Relaxed structures from a DFT study of interstitial Li at the C core of the basal 90° Shockley partial in SiC (P63mc)

They can include metastable forms and reference structures, such as a clean host or a free molecule. Learned potentials proposed many of the starting structures, and made any amorphous part.

The defect in the dipole's cell (C448LiSi448, charge -1), relaxed in r2SCAN:
897
Lattice="19.5527 -20.1928 -1.5565 17.7566 20.1928 1.5522 0 0 12.3107" pbc="T T T"
C 8.882 -5.487 -0.052
Si 8.852 -2.348 -0.097
C 17.575 -17.965 -0.01
Si 19.368 -17.344 -0.003
C 19.453 -15.45 -0.006
Si 15.939 -14.792 -0.009
Si 21.244 -14.827 -0.005
C 15.969 -12.902 -0.01
C 21.283 -12.923 -0.009
Si 14.205 -12.269 -0.011
Si 19.512 -12.288 -0.009
Si 24.854 -12.317 -0.015
C 14.203 -10.396 -0.013
C 19.521 -10.396 -0.011
C 24.866 -10.403 -0.012
Si 12.427 -9.778 -0.014
Si 17.742 -9.763 -0.012
Si 23.085 -9.759 -0.011
Si 28.433 -9.766 -0.014
C 12.409 -7.905 -0.02
C 17.722 -7.872 -0.013
C 23.077 -7.848 -0.011
C 28.441 -7.835 -0.008
Si 8.883 -7.335 -0.03
Si 14.167 -7.269 -0.016
Si 19.49 -7.241 -0.012
Si 24.858 -7.202 -0.009
Si 30.233 -7.209 -0.016
C 14.126 -5.395 -0.017
C 19.44 -5.352 -0.013
C 24.831 -5.289 -0.005
C 30.258 -5.291 -0.02
Si 5.402 -4.815 -0.006
Si 10.626 -4.817 -0.034
Si 15.869 -4.741 -0.016
Si 21.204 -4.708 -0.013
Si 32.078 -4.691 -0.009
Si 26.619 -4.621 0.03
C 10.6 -2.966 -0.045
C 5.474 -2.933 0.005
C 15.773 -2.852 -0.014
C 21.094 -2.813 -0.017
C 32.158 -2.785 -0.014
Si 3.777 -2.24 0.027
Si 13.975 -2.239 -0.022
Si 19.273 -2.198 -0.014
Si 24.646 -2.118 0.009
Si 30.372 -2.108 -0.028
C 13.788 -0.357 0.005
C 19.073 -0.313 -0.011
C 36.001 -0.305 -0.001
C 26.566 -2.686 0.09
C 4.024 -0.352 0.089
Si 5.936 0.206 0.156
Si 27.173 0.538 0.369
Si 9.313 0.199 1.304
C 8.034 -3.08 1.438
Si 25.085 0.535 1.399
C 20.226 -17.981 1.54
C 22.118 -15.468 1.536
C 16.805 -15.431 1.53
Si 23.922 -14.858 1.529
Si 18.584 -14.807 1.531
C 13.326 -12.879 1.529
C 18.622 -12.911 1.529
C 23.954 -12.943 1.526
Si 16.856 -12.278 1.528
Si 22.179 -12.299 1.529
C 11.549 -10.405 1.526
C 16.859 -10.395 1.526
C 22.191 -10.397 1.528
C 27.54 -10.413 1.525
Si 9.773 -9.799 1.525
Si 15.083 -9.769 1.525
Si 20.409 -9.763 1.528
Si 25.761 -9.759 1.527
C 9.762 -7.937 1.515
C 15.062 -7.887 1.521
C 20.393 -7.863 1.527
C 25.762 -7.836 1.529
Si 11.522 -7.3 1.519
Si 16.822 -7.252 1.524
Si 22.168 -7.228 1.528
Si 27.548 -7.192 1.535
C 6.24 -5.473 1.53
C 11.495 -5.436 1.514
C 16.773 -5.368 1.523
C 22.122 -5.333 1.527
C 27.557 -5.271 1.546
Si 8.015 -4.896 1.488
Si 13.23 -4.767 1.517
Si 18.526 -4.725 1.524
Si 23.894 -4.678 1.531
Si 29.383 -4.658 1.533
C 13.149 -2.881 1.52
C 18.417 -2.832 1.524
C 23.781 -2.784 1.532
C 29.453 -2.761 1.534
Si 11.363 -2.276 1.498
Si 16.609 -2.213 1.525
Si 21.945 -2.176 1.527
Si 33.112 -2.174 1.53
C 11.13 -0.398 1.544
C 16.404 -0.328 1.542
C 21.705 -0.294 1.524
C 33.354 -0.281 1.503
Si 19.906 0.327 1.53
Si 35.155 0.336 1.528
Si 29.924 0.395 1.525
C 8.966 2.108 1.469
C 14.393 2.179 1.539
C 19.735 2.22 1.533
C 24.916 2.386 1.548
Si 10.752 2.75 1.522
Si 16.16 2.819 1.535
Si 21.476 2.865 1.534
Si 31.857 2.896 1.546
C 5.25 4.687 1.545
C 10.692 4.66 1.532
C 16.075 4.712 1.536
C 21.402 4.749 1.542
C 31.921 4.782 1.545
Si 7.059 5.297 1.518
Si 12.473 5.312 1.534
Si 17.843 5.354 1.538
Si 23.151 5.404 1.55
Si 28.428 5.462 1.548
C 7.079 7.224 1.532
C 12.447 7.225 1.538
C 17.801 7.25 1.542
C 23.121 7.282 1.547
C 28.428 7.326 1.543
Si 10.656 7.849 1.538
Si 16.015 7.868 1.541
Si 21.344 7.887 1.544
Si 26.653 7.921 1.549
C 10.658 9.769 1.542
C 16.007 9.763 1.544
C 21.328 9.763 1.544
C 26.644 9.78 1.54
Si 14.229 10.4 1.544
Si 19.557 10.395 1.545
Si 24.869 10.388 1.543
C 14.249 12.307 1.548
C 19.567 12.284 1.548
C 24.865 12.254 1.541
Si 16.037 12.928 1.549
Si 21.343 12.897 1.547
C 2.873 -2.877 1.556
Si 6.359 -2.371 1.562
Si 27.662 -2.094 1.607
C 1.327 -0.32 1.562
Si 3.138 0.295 1.581
Si 14.57 0.282 1.551
C 3.349 2.189 1.562
C 30.083 2.289 1.559
Si 5.185 2.779 1.559
Si 26.666 2.993 1.6
C 26.668 4.848 1.573
C 16.09 14.822 1.553
C 21.38 14.776 1.552
Si 17.886 15.447 1.555
C 17.994 17.343 1.563
Si 16.249 17.993 1.557
C 28.155 -0.24 1.737
C 6.706 -0.542 1.826
C 8.242 -0.538 2.596
Si 8.786 -2.364 2.941
C 8.876 -5.494 3.04
Si 10.609 -4.819 3.045
C 10.563 -2.929 3.048
Si 24.688 -2.122 3.041
C 24.421 -0.238 2.996
C 30.816 -0.249 3.016
Si 22.566 0.359 3.041
Si 7.942 2.717 3
C 7.953 4.642 3.043
C 17.569 -17.964 3.069
Si 19.362 -17.341 3.074
C 19.45 -15.447 3.071
Si 15.949 -14.779 3.069
Si 21.24 -14.824 3.071
C 15.976 -12.894 3.068
C 21.281 -12.921 3.068
Si 14.208 -12.271 3.068
Si 19.511 -12.288 3.068
Si 24.855 -12.316 3.063
C 14.205 -10.398 3.065
C 19.52 -10.396 3.067
C 24.867 -10.402 3.066
Si 12.43 -9.784 3.062
Si 17.741 -9.764 3.065
Si 23.085 -9.759 3.067
Si 28.432 -9.765 3.066
C 12.413 -7.915 3.054
C 17.72 -7.872 3.063
C 23.077 -7.848 3.066
C 28.441 -7.834 3.075
Si 8.882 -7.343 3.056
Si 14.169 -7.273 3.057
Si 19.489 -7.241 3.065
Si 24.859 -7.203 3.068
Si 30.233 -7.209 3.077
C 14.128 -5.398 3.053
C 19.437 -5.353 3.064
C 24.834 -5.292 3.067
C 30.26 -5.292 3.085
Si 5.399 -4.825 3.08
Si 15.87 -4.741 3.06
Si 21.201 -4.71 3.065
Si 32.084 -4.699 3.076
Si 26.623 -4.624 3.075
C 5.471 -2.951 3.103
C 15.769 -2.849 3.062
C 21.086 -2.817 3.064
C 32.177 -2.804 3.081
C 26.575 -2.691 3.077
Si 3.769 -2.253 3.098
Si 13.97 -2.242 3.061
Si 19.268 -2.199 3.063
Si 30.41 -2.113 3.071
C 3.949 -0.354 3.13
C 13.706 -0.361 3.113
C 19.061 -0.315 3.06
C 35.989 -0.303 3.08
Si 11.819 0.22 3.134
Si 0.492 0.319 3.101
Si 17.259 0.311 3.065
Si 32.558 0.361 3.054
C 6.063 2.125 3.091
C 11.671 2.123 3.083
C 17.083 2.205 3.069
C 22.363 2.246 3.075
C 32.708 2.256 3.078
C 27.529 2.378 3.147
Si 2.486 2.826 3.101
Si 13.46 2.78 3.078
Si 18.834 2.843 3.069
Si 24.077 2.93 3.098
Si 34.483 2.872 3.079
Si 29.278 3.001 3.093
C 13.383 4.681 3.075
C 18.748 4.73 3.076
C 24.036 4.801 3.099
C 29.302 4.853 3.083
Si 9.76 5.275 3.066
Si 15.162 5.333 3.076
Si 20.506 5.373 3.079
Si 25.786 5.447 3.107
Si 31.071 5.44 3.083
C 9.759 7.206 3.076
C 15.125 7.238 3.08
C 20.466 7.261 3.082
C 25.772 7.313 3.091
Si 7.979 7.857 3.074
Si 13.335 7.858 3.08
Si 18.686 7.877 3.08
Si 23.996 7.905 3.086
Si 29.311 7.925 3.082
C 13.332 9.765 3.083
C 18.672 9.763 3.083
C 23.983 9.77 3.082
Si 11.553 10.416 3.082
Si 16.898 10.397 3.083
Si 22.21 10.388 3.083
C 11.567 12.341 3.086
C 16.915 12.295 3.087
C 22.21 12.264 3.085
Si 13.364 12.949 3.086
Si 18.696 12.916 3.088
Si 23.984 12.862 3.081
C 13.407 14.849 3.087
C 18.745 14.804 3.093
Si 20.532 15.424 3.094
Si 15.217 15.465 3.091
C 15.32 17.364 3.093
Si 18.901 17.977 3.104
Si 5.745 0.229 3.189
Si 27.877 0.565 3.442
Si 8.306 0.201 4.343
C 8.043 -3.02 4.528
Si 29.968 0.542 4.473
C 8.792 2.075 4.534
C 20.222 -17.978 4.612
Si 22.03 -17.359 4.618
C 22.116 -15.464 4.61
C 16.803 -15.433 4.609
Si 23.918 -14.851 4.605
Si 18.583 -14.809 4.611
C 13.324 -12.886 4.607
C 18.622 -12.912 4.608
C 23.953 -12.94 4.602
Si 16.856 -12.278 4.608
Si 22.178 -12.297 4.606
C 11.551 -10.406 4.603
C 16.859 -10.395 4.606
C 22.191 -10.396 4.606
C 27.539 -10.414 4.603
Si 9.774 -9.806 4.603
Si 15.083 -9.768 4.603
Si 20.409 -9.762 4.605
Si 25.761 -9.758 4.605
C 9.766 -7.948 4.592
C 15.06 -7.886 4.599
C 20.394 -7.861 4.603
C 25.761 -7.834 4.608
Si 11.526 -7.315 4.589
Si 16.822 -7.252 4.601
Si 22.171 -7.225 4.605
Si 27.544 -7.183 4.614
C 6.249 -5.47 4.61
C 11.504 -5.453 4.578
C 16.772 -5.369 4.599
C 22.129 -5.328 4.604
C 27.534 -5.247 4.625
Si 8.014 -4.875 4.571
Si 13.244 -4.791 4.595
Si 18.527 -4.726 4.601
Si 23.906 -4.672 4.604
Si 29.338 -4.607 4.61
C 2.873 -2.87 4.636
C 13.181 -2.912 4.597
C 18.418 -2.834 4.601
C 23.816 -2.768 4.594
C 29.336 -2.632 4.606
Si 11.408 -2.363 4.611
Si 6.362 -2.306 4.635
Si 16.615 -2.215 4.599
Si 21.958 -2.174 4.595
Si 33.121 -2.175 4.612
C 16.424 -0.329 4.602
C 21.71 -0.294 4.569
C 33.352 -0.282 4.609
Si 14.61 0.287 4.606
Si 19.912 0.328 4.585
Si 35.149 0.337 4.62
Si 25.125 0.386 4.596
C 3.36 2.187 4.647
C 14.413 2.182 4.605
C 19.733 2.22 4.605
C 24.963 2.284 4.63
C 30.141 2.392 4.622
Si 10.688 2.678 4.595
Si 5.2 2.777 4.644
Si 16.173 2.824 4.607
Si 21.471 2.865 4.61
Si 31.891 2.939 4.619
C 10.657 4.618 4.61
C 5.254 4.685 4.627
C 16.08 4.715 4.613
C 21.4 4.751 4.618
C 26.666 4.835 4.649
C 31.941 4.811 4.62
Si 7.064 5.289 4.6
Si 12.456 5.292 4.611
Si 17.847 5.356 4.615
Si 23.146 5.417 4.625
Si 28.428 5.451 4.632
C 7.08 7.219 4.611
C 12.437 7.214 4.616
C 17.803 7.251 4.619
C 23.118 7.29 4.625
C 28.428 7.318 4.624
Si 10.653 7.851 4.615
Si 16.017 7.869 4.618
Si 21.342 7.889 4.622
Si 26.653 7.918 4.627
C 10.658 9.77 4.62
C 16.007 9.764 4.621
C 21.327 9.764 4.622
C 26.645 9.776 4.618
Si 14.229 10.402 4.621
Si 19.556 10.395 4.623
Si 24.868 10.384 4.621
C 14.248 12.31 4.624
C 19.566 12.283 4.626
C 24.864 12.25 4.619
Si 16.037 12.928 4.626
Si 21.342 12.894 4.626
C 16.089 14.823 4.629
C 21.377 14.772 4.632
Si 17.885 15.449 4.632
C 17.991 17.346 4.64
Si 16.244 17.993 4.635
Si 27.382 -2.066 4.673
C 6.561 -0.409 4.742
C 1.341 -0.319 4.65
Si 3.162 0.294 4.681
Si 26.672 2.974 4.674
C 11.024 -0.532 4.807
C 26.899 -0.234 4.798
C 9.484 -0.571 5.518
Si 8.969 -2.404 5.989
C 17.574 -17.965 6.146
C 19.453 -15.449 6.15
Si 15.939 -14.793 6.147
C 15.97 -12.903 6.146
C 21.283 -12.922 6.147
Si 14.206 -12.27 6.144
Si 19.512 -12.288 6.146
Si 24.854 -12.316 6.142
C 14.205 -10.397 6.142
C 19.521 -10.396 6.144
C 24.866 -10.403 6.144
Si 12.429 -9.783 6.142
Si 17.742 -9.763 6.143
Si 23.084 -9.759 6.144
Si 28.433 -9.766 6.142
C 12.411 -7.911 6.136
C 17.721 -7.872 6.14
C 23.077 -7.848 6.144
C 28.441 -7.835 6.148
Si 8.883 -7.351 6.128
Si 14.17 -7.276 6.14
Si 19.49 -7.241 6.142
Si 24.858 -7.202 6.146
Si 30.233 -7.209 6.14
C 8.887 -5.505 6.106
C 14.13 -5.401 6.138
C 19.44 -5.352 6.14
C 30.258 -5.291 6.136
Si 10.644 -4.884 6.136
Si 5.401 -4.815 6.147
Si 15.875 -4.745 6.14
Si 21.205 -4.708 6.141
Si 32.078 -4.691 6.146
C 10.656 -3.055 6.139
C 15.782 -2.855 6.141
C 21.096 -2.813 6.136
C 32.158 -2.785 6.141
Si 13.994 -2.251 6.14
Si 19.278 -2.199 6.136
Si 30.372 -2.108 6.128
C 13.813 -0.362 6.148
C 19.088 -0.313 6.131
C 24.241 -0.263 6.1
C 30.637 -0.216 6.08
Si 17.282 0.312 6.132
Si 22.499 0.349 6.122
Si 32.491 0.372 6.127
C 11.707 2.124 6.125
C 17.087 2.206 6.145
C 22.353 2.245 6.146
Si 7.956 2.714 6.116
Si 13.483 2.795 6.136
Si 18.838 2.842 6.147
C 7.96 4.639 6.14
C 13.39 4.69 6.148
Si 9.762 5.279 6.144
Si 19.366 -17.343 6.152
Si 21.243 -14.826 6.151
C 24.831 -5.289 6.15
Si 26.619 -4.621 6.186
C 5.474 -2.931 6.157
C 26.566 -2.686 6.245
Si 3.775 -2.242 6.179
Si 24.646 -2.118 6.164
C 4.028 -0.348 6.242
C 35.994 -0.304 6.152
Si 12.01 0.228 6.186
Si 0.48 0.322 6.171
C 6.094 2.139 6.205
C 32.696 2.257 6.157
C 27.518 2.355 6.226
Si 24.071 2.934 6.151
Si 29.27 2.949 6.176
Si 34.479 2.869 6.161
C 18.75 4.73 6.154
C 24.033 4.803 6.157
C 29.295 4.822 6.169
Si 15.168 5.339 6.15
Si 20.507 5.373 6.157
Si 25.786 5.445 6.181
Si 31.065 5.429 6.161
C 9.76 7.208 6.153
C 15.128 7.241 6.156
C 20.467 7.261 6.16
C 25.772 7.311 6.168
Si 7.978 7.857 6.152
Si 13.336 7.857 6.153
Si 18.686 7.878 6.159
Si 23.996 7.903 6.164
Si 29.312 7.925 6.16
C 13.334 9.763 6.158
C 18.672 9.764 6.161
C 23.983 9.768 6.161
Si 11.555 10.411 6.16
Si 16.898 10.398 6.161
Si 22.211 10.388 6.161
C 11.572 12.329 6.164
C 16.914 12.296 6.164
C 22.213 12.265 6.163
Si 13.366 12.946 6.166
Si 18.696 12.916 6.165
Si 23.988 12.863 6.16
C 13.412 14.845 6.17
C 18.744 14.805 6.17
Si 20.531 15.427 6.172
Si 15.219 15.464 6.169
C 15.325 17.362 6.173
Si 18.9 17.977 6.184
Si 5.911 0.24 6.313
Si 27.173 0.538 6.525
Si 9.407 0.16 7.316
C 8.064 -3.027 7.54
Si 8.026 -4.873 7.627
Si 25.084 0.534 7.556
C 8.991 2.074 7.593
C 20.225 -17.982 7.695
C 22.118 -15.469 7.692
C 16.805 -15.431 7.686
Si 23.92 -14.858 7.689
Si 18.584 -14.808 7.687
C 13.327 -12.879 7.684
C 18.623 -12.912 7.685
C 23.953 -12.944 7.683
Si 16.856 -12.278 7.683
Si 22.179 -12.299 7.685
C 11.55 -10.405 7.683
C 16.86 -10.396 7.681
C 22.191 -10.397 7.684
C 27.54 -10.414 7.681
Si 9.773 -9.802 7.683
Si 15.083 -9.77 7.682
Si 20.409 -9.763 7.683
Si 25.761 -9.76 7.683
C 9.764 -7.94 7.674
C 15.063 -7.889 7.678
C 20.392 -7.863 7.682
C 25.762 -7.836 7.685
Si 11.528 -7.315 7.683
Si 16.824 -7.254 7.679
Si 22.168 -7.228 7.683
Si 27.548 -7.192 7.691
C 6.251 -5.46 7.68
C 11.508 -5.458 7.685
C 16.778 -5.372 7.677
C 22.122 -5.333 7.682
C 27.556 -5.271 7.702
Si 13.242 -4.78 7.679
Si 18.532 -4.727 7.679
Si 23.894 -4.679 7.686
Si 29.383 -4.658 7.689
C 2.866 -2.877 7.703
C 13.177 -2.891 7.682
C 18.429 -2.835 7.676
C 23.781 -2.784 7.687
C 29.453 -2.76 7.689
Si 6.366 -2.358 7.698
Si 11.401 -2.304 7.674
Si 16.631 -2.217 7.676
Si 21.945 -2.177 7.681
Si 33.111 -2.174 7.686
C 11.207 -0.406 7.717
C 1.313 -0.319 7.707
C 16.463 -0.33 7.668
C 21.706 -0.294 7.678
C 33.352 -0.281 7.658
Si 3.114 0.301 7.723
Si 14.668 0.29 7.668
Si 19.908 0.327 7.683
Si 35.152 0.336 7.684
Si 29.924 0.395 7.681
C 3.341 2.194 7.713
C 14.411 2.183 7.679
C 19.735 2.22 7.688
C 30.083 2.289 7.715
C 24.915 2.386 7.704
Si 5.174 2.797 7.712
Si 10.783 2.76 7.654
Si 16.173 2.826 7.684
Si 21.476 2.864 7.689
Si 31.857 2.896 7.701
C 5.246 4.697 7.7
C 10.695 4.66 7.682
C 16.08 4.717 7.69
C 21.402 4.749 7.697
C 26.668 4.848 7.729
C 31.921 4.782 7.7
Si 7.058 5.297 7.676
Si 12.478 5.316 7.689
Si 17.847 5.357 7.693
Si 23.151 5.404 7.705
Si 28.428 5.462 7.704
C 7.079 7.223 7.689
C 12.447 7.226 7.694
C 17.803 7.252 7.697
C 23.122 7.282 7.703
C 28.428 7.325 7.699
Si 10.656 7.849 7.693
Si 16.017 7.87 7.696
Si 21.344 7.887 7.7
Si 26.653 7.918 7.705
C 10.658 9.769 7.698
C 16.007 9.764 7.699
C 21.329 9.763 7.7
C 26.644 9.777 7.697
Si 14.229 10.4 7.699
Si 19.558 10.395 7.7
Si 24.868 10.384 7.699
C 24.865 12.248 7.697
C 14.248 12.307 7.703
C 19.568 12.284 7.703
Si 16.037 12.927 7.704
Si 21.344 12.897 7.703
C 16.088 14.821 7.708
C 21.381 14.776 7.707
Si 17.883 15.447 7.71
C 17.989 17.343 7.717
Si 16.245 17.993 7.712
Si 27.661 -2.094 7.762
Si 26.666 2.993 7.756
C 6.741 -0.52 7.927
C 28.155 -0.24 7.893
C 8.289 -0.526 8.667
Si 8.803 -2.347 9.091
C 17.57 -17.964 9.225
Si 19.364 -17.343 9.231
C 19.451 -15.449 9.227
Si 15.949 -14.779 9.225
Si 21.241 -14.826 9.229
C 15.976 -12.894 9.224
C 21.282 -12.923 9.224
Si 14.208 -12.271 9.224
Si 19.511 -12.288 9.224
Si 24.857 -12.319 9.219
C 14.206 -10.399 9.222
C 19.52 -10.396 9.222
C 24.868 -10.404 9.222
Si 12.431 -9.784 9.222
Si 17.741 -9.765 9.221
Si 23.085 -9.76 9.222
Si 28.433 -9.766 9.222
C 12.416 -7.916 9.218
C 17.721 -7.873 9.22
C 23.077 -7.849 9.222
C 28.441 -7.835 9.23
Si 8.881 -7.33 9.208
Si 14.172 -7.273 9.217
Si 19.489 -7.242 9.221
Si 24.859 -7.203 9.223
Si 30.233 -7.209 9.232
C 8.874 -5.473 9.187
C 14.135 -5.4 9.213
C 19.438 -5.354 9.22
C 24.833 -5.293 9.223
C 30.26 -5.292 9.24
Si 5.398 -4.821 9.227
Si 10.614 -4.81 9.205
Si 15.88 -4.746 9.217
Si 21.202 -4.71 9.221
Si 32.084 -4.699 9.232
Si 26.622 -4.624 9.23
C 5.468 -2.95 9.23
C 10.566 -2.928 9.192
C 15.797 -2.859 9.215
C 21.089 -2.818 9.219
C 32.178 -2.804 9.237
C 26.574 -2.691 9.233
Si 3.763 -2.252 9.238
Si 14.013 -2.253 9.221
Si 19.273 -2.201 9.22
Si 24.687 -2.122 9.197
Si 30.41 -2.113 9.227
C 13.892 -0.366 9.195
C 19.067 -0.317 9.217
C 35.987 -0.303 9.235
C 24.418 -0.238 9.152
C 30.816 -0.25 9.172
Si 12.107 0.184 9.244
Si 17.27 0.309 9.222
Si 22.563 0.359 9.198
Si 32.559 0.361 9.21
C 6.054 2.127 9.23
C 11.7 2.12 9.216
C 17.082 2.204 9.224
C 22.361 2.245 9.231
C 32.708 2.256 9.234
Si 7.931 2.692 9.157
Si 13.479 2.788 9.226
Si 18.834 2.842 9.225
Si 34.483 2.871 9.236
Si 29.278 3.001 9.249
C 7.958 4.624 9.193
C 13.392 4.687 9.228
C 18.749 4.73 9.231
C 29.302 4.853 9.239
Si 9.762 5.269 9.219
Si 15.168 5.337 9.231
Si 20.506 5.373 9.235
Si 31.071 5.44 9.239
C 9.759 7.201 9.23
C 15.128 7.241 9.235
C 20.466 7.261 9.238
C 25.772 7.312 9.248
Si 7.979 7.855 9.23
Si 13.337 7.859 9.235
Si 18.686 7.878 9.236
Si 23.996 7.905 9.243
Si 29.312 7.925 9.239
C 13.333 9.766 9.238
C 18.672 9.764 9.239
C 23.984 9.77 9.239
Si 11.553 10.415 9.238
Si 16.898 10.398 9.239
Si 22.211 10.39 9.239
C 11.566 12.34 9.241
C 16.915 12.295 9.242
C 22.214 12.268 9.241
Si 13.364 12.949 9.241
Si 18.696 12.916 9.243
Si 23.989 12.869 9.236
C 13.407 14.849 9.243
C 18.744 14.804 9.247
Si 20.529 15.424 9.247
Si 15.216 15.465 9.246
C 15.319 17.364 9.249
C 3.919 -0.354 9.251
Si 5.705 0.239 9.277
Si 0.49 0.318 9.255
C 27.529 2.378 9.303
Si 2.484 2.826 9.258
Si 24.076 2.93 9.254
C 24.035 4.801 9.255
Si 25.786 5.447 9.263
Si 18.894 17.977 9.255
Li 9.97 0.796 9.492
Si 27.877 0.565 9.598
Si 29.968 0.542 10.629
C 9.765 -7.937 10.745
Si 11.524 -7.299 10.748
C 11.501 -5.435 10.738
Si 8.011 -4.849 10.723
Si 13.242 -4.771 10.749
C 8.027 -2.995 10.67
C 13.174 -2.903 10.743
Si 11.394 -2.246 10.731
C 11.312 -0.437 10.7
C 21.705 -0.294 10.729
Si 8.171 0.136 10.667
Si 19.904 0.326 10.748
C 8.794 2.045 10.693
C 20.226 -17.981 10.769
C 22.118 -15.469 10.766
C 16.803 -15.433 10.764
Si 23.921 -14.859 10.761
Si 18.583 -14.809 10.766
C 13.323 -12.885 10.763
C 18.622 -12.913 10.764
C 23.954 -12.944 10.758
Si 16.856 -12.278 10.763
Si 22.179 -12.299 10.762
C 11.55 -10.404 10.76
C 16.859 -10.395 10.761
C 22.192 -10.397 10.761
C 27.539 -10.415 10.757
Si 9.773 -9.799 10.757
Si 15.083 -9.767 10.76
Si 20.41 -9.762 10.761
Si 25.761 -9.759 10.76
C 15.062 -7.885 10.758
C 20.394 -7.861 10.76
C 25.761 -7.834 10.763
Si 16.823 -7.253 10.759
Si 22.171 -7.225 10.761
Si 27.544 -7.183 10.769
C 6.247 -5.461 10.761
C 16.775 -5.37 10.758
C 22.128 -5.328 10.76
C 27.534 -5.247 10.781
Si 18.528 -4.726 10.759
Si 23.905 -4.671 10.76
Si 29.337 -4.607 10.765
C 2.878 -2.869 10.787
C 18.422 -2.835 10.76
C 23.815 -2.768 10.751
C 29.336 -2.632 10.761
Si 6.334 -2.309 10.769
Si 16.621 -2.217 10.762
Si 21.956 -2.174 10.753
Si 33.122 -2.175 10.768
Si 27.382 -2.066 10.828
C 6.415 -0.422 10.803
C 1.343 -0.32 10.802
C 16.44 -0.331 10.767
C 33.354 -0.283 10.765
Si 3.168 0.287 10.833
Si 14.63 0.281 10.777
Si 35.152 0.337 10.777
Si 25.124 0.386 10.752
C 3.363 2.181 10.799
C 14.409 2.179 10.764
C 19.729 2.219 10.764
C 24.963 2.284 10.785
C 30.141 2.392 10.778
Si 10.732 2.701 10.782
Si 5.203 2.764 10.802
Si 16.17 2.822 10.765
Si 21.469 2.864 10.767
Si 31.891 2.939 10.775
Si 26.672 2.975 10.83
C 10.664 4.622 10.762
C 5.257 4.677 10.782
C 16.081 4.714 10.769
C 21.399 4.75 10.773
C 26.666 4.835 10.804
C 31.941 4.811 10.776
Si 7.067 5.279 10.756
Si 12.465 5.295 10.767
Si 17.847 5.355 10.771
Si 23.145 5.417 10.781
Si 28.428 5.451 10.787
C 7.082 7.213 10.765
C 12.44 7.215 10.771
C 17.803 7.251 10.774
C 23.117 7.29 10.78
C 28.428 7.319 10.78
Si 10.654 7.848 10.77
Si 16.017 7.87 10.774
Si 21.342 7.89 10.777
Si 26.653 7.919 10.784
C 10.658 9.769 10.775
C 16.007 9.764 10.777
C 21.327 9.766 10.778
C 26.644 9.777 10.775
Si 14.23 10.402 10.777
Si 19.556 10.395 10.778
Si 24.869 10.388 10.776
C 14.248 12.31 10.78
C 19.567 12.283 10.781
C 24.866 12.256 10.774
Si 16.037 12.929 10.781
Si 21.342 12.896 10.781
C 16.089 14.823 10.784
C 21.378 14.773 10.783
Si 17.885 15.449 10.787
C 17.991 17.347 10.795
Si 16.244 17.993 10.79
C 26.898 -0.234 10.953
C 8.797 -0.573 12.122
C 30.638 -0.216 12.236
C 24.241 -0.263 12.255
Si 11.936 0.224 12.26
Si 0.491 0.319 12.33
Si 17.259 0.309 12.31
Si 22.498 0.349 12.279
Si 32.492 0.372 12.282
C 11.698 2.137 12.302
C 17.078 2.204 12.307
C 22.353 2.245 12.302
C 32.696 2.257 12.313
Si 7.961 2.695 12.284
Si 2.484 2.826 12.332
Si 13.472 2.787 12.302
Si 18.832 2.84 12.306
Si 24.07 2.934 12.307
Si 29.27 2.95 12.331
Si 34.479 2.869 12.317
C 7.963 4.631 12.292
C 13.39 4.688 12.305
C 18.748 4.728 12.31
C 24.032 4.803 12.313
C 29.295 4.822 12.325
Si 9.762 5.275 12.305
Si 15.166 5.336 12.307
Si 20.506 5.372 12.313
Si 25.786 5.445 12.336
Si 31.064 5.429 12.316
C 9.761 7.206 12.308
C 15.128 7.24 12.311
C 20.466 7.26 12.315
C 25.772 7.311 12.324
Si 7.979 7.855 12.306
Si 13.337 7.857 12.31
Si 18.686 7.877 12.315
Si 23.996 7.905 12.319
Si 29.311 7.927 12.316
C 13.334 9.763 12.313
C 18.672 9.763 12.316
C 23.984 9.771 12.315
Si 11.555 10.41 12.315
Si 16.898 10.398 12.317
Si 22.211 10.391 12.317
C 11.572 12.329 12.319
C 16.915 12.296 12.32
C 22.214 12.268 12.318
Si 13.367 12.946 12.321
Si 18.696 12.917 12.32
Si 23.989 12.87 12.315
C 13.413 14.846 12.325
C 18.746 14.806 12.325
Si 20.533 15.428 12.326
Si 15.22 15.464 12.325
C 15.327 17.362 12.329
Si 18.903 17.977 12.338
C 6.103 2.119 12.357
C 27.518 2.355 12.381
